{"formula": "orthorhombic Sr4MoVO8", "sg": "Cmmm", "case": "neutral O vacancy (next to 1 Mo), 28-atom cell, from the pure elements", "xc": "r²SCAN", "E_form [eV]": 5.95}